Compound	System	Theory	Remark	Sublimation enthalpy at 298 K [kJ/mol]
solid Cu(C5H2F7N2)2 (C5H2F7N2 has SMILES N=C(C(F)=C([NH-])C(F)(F)F)C(F)(F)F)	molecular crystal, space group P-1, Z = 4 in the primitive cell	r2SCAN+rVV10//rev-vdW-DF2	the same calculation in rev-vdW-DF2 missed its lab check on differences between like compounds	143.3
the sublimation 2 VF5(s) → V2F10(g)	chain structure, space group Pnma, 8 formula units per primitive cell	PBE0-D4//rev-vdW-DF2	the same calculation in rev-vdW-DF2 missed its lab check on differences between like compounds	57.7